Pd3Ag8 (space group C2/m) by r²SCAN -> formation energy -0.07 eV per atom